Simulation summary

Formula & Symmetry & System & Theory & Remark & Highest zone-center phonon [cm⁻¹] \\
\hline
AlRh$_2$Si$_2$ & P-3m1, No. 164 & in the Ni$_2$AlSi$_2$ lattice & HSE06 hybrid DFT & without LO-TO splitting & 505 \\